Calculated properties

IrNbTiW [No. 216] by r²SCAN -> mean Bader charge (Ti) 1.42 e, mean Bader charge (Nb) 1.11 e, mean Bader charge (W) -0.63 e, mean Bader charge (Ir) -1.90 e
Mg2Ni3In [P63/mmc] by r²SCAN -> mean Bader charge (Mg) 1.57 e, mean Bader charge (Ni) -0.94 e, mean Bader charge (In) -0.31 e
C11H8Br3HgN3O [C2/m] by r²SCAN+rVV10 -> mean Bader charge (Hg) 0.75 e, mean Bader charge (C) 0.38 e, mean Bader charge (O) -1.21 e, mean Bader charge (N) -1.31 e, mean Bader charge (H) 0.14 e, mean Bader charge (Br) -0.30 e
C8H2ClIN2S2Se2 [No. 7] by r²SCAN+rVV10 -> mean Bader charge (Cl) -0.19 e